TaPd₃Si₂ (No. 123) by HSE → computed electronic band gap 0.00 eV
chalcopyrite MgSiN2 (I-42d), +1% biaxial strain in the (001) plane by PBEsol on HSE06 bands with spin–orbit coupling → isotropically averaged electron mobility μe at room temperature 255.2 cm²/(V s), average electron mobility in the strained plane at room temperature 262.9 cm²/(V s), electron mobility perpendicular to the strained plane at room temperature 239.7 cm²/(V s)
TiZrGeSe₆ (No. 146) by optB88-vdW (remark: doubtful: it includes the strain energy of another functional's geometry) → formation energy from the elements -0.87 eV/atom
MgNi₃S₄ (No. 215), +1.5% [001]/[110] shear strain by GGA-PBEsol → computed electronic band gap 0.00 eV